Simulation summary

| Compound | Case | Functional | Result |
|---|---|---|---|
| transition state for conversion of BCl₂NH₂ and NH₃ into BCl(NH₂)₂ and HCl by homogeneous vapor-phase protonolysis | S = 0 pathway | ωB97X-D3(BJ) | abs(ν_imag) 322 cm^-1; Hirshfeld partial charge summed over the first reactant's atoms -0.34 e |
| first transition state in the aqueous cleavage of the Sn-O bond of Sn(OH)3-OGa(OH)2(H2O) (a cluster model of an oxide of In, Ga, Zn or Sn, such as IGZO or ITO) by oxalic acid | 3 further explicit waters, etchant at 1 mol/L, a path on which the metal first binds the new group; at this point: Sn-O forms | B3LYP-D4/C-PCM | magnitude of the unstable-mode frequency 50 cm^-1 |
| transition state of the gas-phase protolysis Ru(CH3)Cp(CO)2 + CH3OH → Ru(CH3O)Cp(CO)2 + CH4 | singlet channel, step 2 out of 2 | ωB97X-D3(BJ) | abs(ν_imag) 58 cm^-1; C···O separation in the additional bonding contact between the reactants 1.41 Å; order of the additional carbon-oxygen bond between the two reacting species from Mayer analysis 0.77; Hirshfeld partial charge summed over the first reactant's atoms -0.02 e |
| transition state for conversion of WBr₅ and HI into WBr₄I and HBr by homogeneous vapor-phase protonolysis | reaction path with spin multiplicity 2 | ωB97X-D3(BJ) | abs(ν_imag) 564 cm^-1; Hirshfeld partial charge summed over the first reactant's atoms -0.05 e; net unpaired spin population on the atoms from the first reactant 0.98 |